{"formula": "ZnAl2CGe", "sg": "P3m1", "case": "at 16 GPa", "xc": "GGA-PBEsol", "density of states N(E) averaged over approximately EF ± 0.2 eV [states/eV per atom]": 0.319}
{"formula": "Li4Mn3AlO8", "sg": "C2, no. 5", "xc": "PBE+U", "cell parameter a [Å]": 10.61, "lattice parameter b [Å]": 5.786, "unit-cell parameter c [Å]": 5.236, "angle between the a and c axes of the conventional cell [degrees]": 113.0}
{"formula": "AgCuPdSb", "sg": "F-43m, no. 216", "xc": "PET-MAD-S 1.6 (machine-learned potential)", "lowest zone-centre optic mode frequency (negative when imaginary) [cm-1]": 73.44}
{"formula": "4H-zinc sulphide", "measured": "band gap = 3.85 eV (4H)", "xc": "AM05", "theoretical direct band gap [eV]": 2.242}
{"formula": "KCuCl2", "sg": "P4/mmm, no. 123", "xc": "AM05", "E_f [eV per atom]": -0.92}
{"formula": "Sc3InN4", "sg": "C2/m, no. 12", "case": "ordered C2/m structure with 42% unlike-atom pairs", "xc": "r2SCAN meta-GGA", "D_calc [g/cm³]": 5.384, "mean nearest-neighbour distance [Å]": 2.244, "cell parameter a [Å]": 10.19, "lattice parameter b [Å]": 4.548, "unit-cell parameter c [Å]": 9.088, "angle between the a and c axes of the conventional cell [degrees]": 116.5}
{"formula": "CsRbOs4O12", "sg": "I-4m2, no. 119", "xc": "r2SCAN meta-GGA", "theoretical band gap [eV]": 0.00}
{"formula": "MgCd2SeTe2", "sg": "Cm, no. 8", "case": "+1.5% uniaxial strain parallel to [010]", "xc": "GGA-PBEsol", "energy difference ΔE with respect to the unstrained lattice [meV per atom]": 0.800, "uniaxial stress (+ tensile, − compressive) [GPa]": 0.577}
{"formula": "TaMoCo4", "sg": "F-43m, no. 216", "xc": "SevenNet-l3i5 (machine-learned potential)", "remark": "without LO-TO splitting", "highest Γ-point phonon frequency [cm-1]": 359}
{"formula": "Mn2CoNi", "sg": "Pmmm, no. 47", "case": "P = 8 GPa", "xc": "GGA-PBEsol", "density of states N(E) averaged over approximately EF ± 0.4 eV [states/eV per atom]": 1.238, "largest local spin magnetic moment μ_spin [Bohr magnetons]": 1.993}
{"formula": "SnSiO4", "sg": "Pc, no. 7", "case": "(001) biaxial strain, ε = +2%", "xc": "DFT-LDA", "energy difference ΔE with respect to the unstrained lattice [meV per atom]": 1.818, "average in-plane stress (tensile positive) [GPa]": 1.258}
{"formula": "HgZnS2", "sg": "R3m, no. 160", "case": "(11-20) biaxial strain, ε∥ = -2.4%, ε⊥ = 0", "xc": "Stillinger-Weber (force field)", "energy difference ΔE with respect to the unstrained lattice [meV per atom]": 17.16, "average in-plane stress (tensile positive) [GPa]": -5.440}